Within TASK, tetragonal ZnMgSe₂ (space group P4̄m2, tetragonal) is found to have an excess of the minimum direct energy gap over Eg (DFT, TASK functional) of 0.00 eV. A (100)-oriented surface of half-Heusler NiTiSb was studied in r²SCAN+rVV10, where its E_vac − EF equals 4.08 eV. Within DFT-r2SCAN, orthorhombic GaIn₆ (space group Pbcm, orthorhombic) is found to have a crystal density of 7.08 g cm⁻³, a cohesive energy of the solid of 2.44 eV/atom and a total density of states (TDOS) at EF of 0.44 per eV per atom. Within DFT-r2SCAN, orthorhombic Ir₃V₂MgSb₃ (space group Imm2, orthorhombic) is found to have a modulus of elasticity in shear of 64 GPa and a Young's modulus E of 170 GPa. Within r²SCAN+U, monoclinic lanthanum nickel manganite is found to have a mean atomic volume of 11.7 A^3/atom. Within DFT-r2SCAN, rhombohedral ZnCu₃Mg₂ (space group R3̄m, rhombohedral) is found to have a ΔEf of -0.18 eV/atom. tetragonal Sn₉Ag₆GeP₁₂ (space group I4̄, tetragonal) was studied in r²SCANh, where its calculated smallest valence-to-conduction band separation at the same k-point equals 0.99 eV, its crystal density equals 5.62 g cm⁻³ and its energy above the convex hull of competing phases equals 20 meV atom⁻¹. The (201) surface of Sr3GeN2 (space group P4/mbm) was studied in DFT-r2SCAN, where its E_vac − EF equals 1.98 eV.